compound & space group & functional & remark & energy relative to hcp [meV/atom] \\
\hline
Co & Fm-3m & WC & doubtful: it includes the strain energy of another functional's geometry & 20.92 \\
Hf & Fm-3m, No. 225 & LDA (VWN) & doubtful: it includes the strain energy of another functional's geometry & 69.38 \\
beta-Ti & - & SevenNet-l3i5 (machine-learned potential) & - & 33.60 \\
Mg & R-3m, No. 166 & EAM (force field) & - & 0.37 \\
body-centered cubic Zr & - & PET-OMat-S (machine-learned potential) & - & 95.65 \\